At the r²SCAN level, the Cu interstitial (Cu(i)) in monoclinic NiPt3Si4 (space group P21/m, #11) shows a change of the cell's net moment with one Cu atom added of 0.00 μB.
At the r²SCAN level, the Cu interstitial (Cu(i)) in orthorhombic Co3Pt5 (space group Cmmm, #65) shows a change of the cell's net moment with one Cu atom added of -0.08 μB.
According to r2SCAN+rVV10, the Cu interstitial (Cu(i)) in tetragonal AgIn3P2Te2 (space group P-4m2, #115) has a change of the cell's net moment with one Cu atom added of 0.00 μB.
According to r²SCAN, the Cu interstitial (Cu(i)) in orthorhombic Co7Ni3 (space group Amm2, #38) has a change of the cell's net moment with one Cu atom added of -0.15 μB.